First-principles data

- BeSi2O5 (space group Ccc2): r2SCAN+rVV10 cell volume per atom 11 Å3/atom
- RuO(NO3)2 (space group P2_1/c): r2SCAN+rVV10 cell volume per atom 12 Å3/atom
- SrBiCoSbO6 (space group Pc): r2SCAN+U cell volume per atom 13 Å3/atom
- CsMn2SbBr2 (space group P222): DFT (r2SCAN) cell volume per atom 34 Å3/atom
- 1T-NbS2 (space group P-3m1): optB86b-vdW cell volume per atom 19 Å3/atom
- SrScO2 (space group P2_1/m): DFT (r2SCAN) cell volume per atom 20 Å3/atom
- Ba2WP3 (space group P-1): DFT (r2SCAN) cell volume per atom 29 Å3/atom
- MnCrVS3 (space group P6322): r2SCAN+rVV10 cell volume per atom 16 Å3/atom